Calculated properties

When Sc2SnSiO7 in No. 8 (in the Sc2SnGeO7 lattice) is calculated with HSE06+BSE, the E_B of the lowest-lying direct exciton is 0.832 eV, the lowest bright exciton energy is 4.909 eV and the refractive index n at 589 nm with electron-hole interaction is 1.991.

We ran HSE06+BSE on Y2CN2O2 in No. 164 (shear strain of +6.75% between the [11-20] and [1-100] directions) and found that its E_B of the lowest-lying direct exciton is 0.667 eV and its refractive index n at 589 nm with electron-hole interaction is 2.046.

We ran G0W0+BSE on AlInV2O8 in No. 12 and found that its E_B of the lowest-lying direct exciton is 1.343 eV, its lowest bright exciton energy is 4.314 eV and its refractive index n at 589 nm with electron-hole interaction is 2.039.

When MgCa2F6 in No. 162 (under uniaxial strain of +1.5% in the [0001] direction) is calculated with HSE06+BSE, the E_B of the lowest-lying direct exciton is 1.540 eV, the lowest bright exciton energy is 7.546 eV and the refractive index n at 589 nm with electron-hole interaction is 1.509.

When orthorhombic SiS2 in Ibam (-2.25% uniaxial strain along [010]) is calculated with HSE06+BSE, the E_B of the lowest-lying direct exciton is 0.932 eV and the refractive index n at 589 nm with electron-hole interaction is 2.235.

In experiments on MgSiO3 (enstatite), the refractive index is 1.66 (at 589 nm, single listed value). We ran HSE06+BSE on LiNbO3-type magnesium metasilicate and found that its E_B of the lowest-lying direct exciton is 0.724 eV, its lowest bright exciton energy is 6.858 eV and its refractive index n at 589 nm with electron-hole interaction is 1.794.

Experiment gives unstrained MgCO3 (trigonal) a refractive index of 1.7 (at 589 nm, higher of two listed values). We ran G0W0+BSE on magnesium carbonate in No. 150 (under uniaxial strain of +2% in the [0001] direction) and found that its E_B of the lowest-lying direct exciton is 3.116 eV, its lowest bright exciton energy is 7.130 eV and its refractive index n at 589 nm with electron-hole interaction is 1.644.

Experiment gives SiO2 (P3221) an exciton binding energy of 0.6 eV (α-quartz, single crystal, approximate, absorption edge minus first exciton peak) and a refractive index of 1.543 (quartz, single crystal, at 755 nm). When low quartz (silica) is calculated with HSE06+BSE, the E_B of the lowest-lying direct exciton is 1.289 eV and the refractive index n at 589 nm with electron-hole interaction is 1.577.

When AsNO in No. 145 is calculated with HSE06+BSE, the E_B of the lowest-lying direct exciton is 0.502 eV, the lowest bright exciton energy is 3.574 eV and the refractive index n at 589 nm with electron-hole interaction is 2.154.

When Y2TaNbO8 in C2 is calculated with HSE06+BSE, the E_B of the lowest-lying direct exciton is 1.126 eV, the lowest bright exciton energy is 4.970 eV and the refractive index n at 589 nm with electron-hole interaction is 2.193.

When aluminum niobate in No. 30 (under uniaxial strain of +1.6% in the [100] direction) is calculated with HSE06+BSE, the E_B of the lowest-lying direct exciton is 0.876 eV, the lowest bright exciton energy is 4.074 eV and the refractive index n at 589 nm with electron-hole interaction is 2.292.

When SrHfF6 in No. 166 is calculated with HSE06+BSE, the E_B of the lowest-lying direct exciton is 2.366 eV, the lowest bright exciton energy is 7.120 eV and the refractive index n at 589 nm with electron-hole interaction is 1.597.

We ran HSE06+BSE on Rb4HClBr2 in No. 10 (under uniaxial strain of -2% in the [001] direction) and found that its E_B of the lowest-lying direct exciton is 1.392 eV, its lowest bright exciton energy is 3.330 eV and its refractive index n at 589 nm with electron-hole interaction is 1.844.

When Na2BrF in P4/mmm is calculated with HSE06+BSE, the E_B of the lowest-lying direct exciton is 1.163 eV, the lowest bright exciton energy is 4.924 eV and the refractive index n at 589 nm with electron-hole interaction is 1.693.

We ran HSE06+BSE on BaHfP2O8 in C2/m (+1.5% uniaxial strain along [001]) and found that its E_B of the lowest-lying direct exciton is 1.353 eV, its lowest bright exciton energy is 5.657 eV and its refractive index n at 589 nm with electron-hole interaction is 1.774.

When TaAsO5 in No. 129 (in the TaPO5 lattice) is calculated with HSE06+BSE, the E_B of the lowest-lying direct exciton is 1.495 eV, the lowest bright exciton energy is 5.574 eV and the refractive index n at 589 nm with electron-hole interaction is 2.005.

We ran HSE06+BSE on Li3Nb2BiO9 in No. 164 and found that its E_B of the lowest-lying direct exciton is 0.501 eV and its refractive index n at 589 nm with electron-hole interaction is 2.291.

We ran HSE06+BSE on manganese hexafluorozirconate in No. 148 and found that its E_B of the lowest-lying direct exciton is 1.836 eV and its refractive index n at 589 nm with electron-hole interaction is 1.452.

We ran HSE06+BSE on hafnium tungstate in No. 164 (biaxially strained by +1.6% in the (0001) plane) and found that its E_B of the lowest-lying direct exciton is 1.397 eV, its lowest bright exciton energy is 4.070 eV and its refractive index n at 589 nm with electron-hole interaction is 1.988.

When unstrained LiNbO3 (R3c) is measured, the refractive index is 2.21 (at 1550 nm). When ferroelectric lithium niobate in No. 161 (biaxially strained by -0.5% in the (0001) plane) is calculated with HSE06+BSE, the E_B of the lowest-lying direct exciton is 0.695 eV, the lowest bright exciton energy is 4.591 eV and the refractive index n at 589 nm with electron-hole interaction is 2.365.

In experiments on NaAlSiO4 (carnegieite), the refractive index is 1.51 (at 589 nm, single value for birefringent crystal). We ran HSE06+BSE on NaAlSiO4 in No. 82 and found that its E_B of the lowest-lying direct exciton is 1.161 eV and its refractive index n at 589 nm with electron-hole interaction is 1.614.

When Sc2AsPO6 in No. 160 is calculated with HSE06+BSE, the E_B of the lowest-lying direct exciton is 0.987 eV, the lowest bright exciton energy is 4.052 eV and the refractive index n at 589 nm with electron-hole interaction is 2.060.

When Li7TaO6 in R3 (+1.2% biaxial strain in the (0001) plane) is calculated with HSE06+BSE, the E_B of the lowest-lying direct exciton is 1.899 eV, the lowest bright exciton energy is 4.248 eV and the refractive index n at 589 nm with electron-hole interaction is 2.001.

We ran HSE06+BSE on LaHF2 in No. 160 (remark: doubtful) and found that its E_B of the lowest-lying direct exciton is 1.495 eV, its lowest bright exciton energy is 4.689 eV and its refractive index n at 589 nm with electron-hole interaction is 1.909.